Calculated properties

Calculations on hafnium zirconate (space group I41/a) with TM yield a mixing enthalpy with respect to P42/nmc HfO2 and P42/nmc ZrO2 of 0.948 meV atom⁻¹.
Calculations on Zr3HfO8 (space group I-42m) with HSE yield a mixing enthalpy with respect to P42/nmc HfO2 and P42/nmc ZrO2 of 0.664 meV atom⁻¹.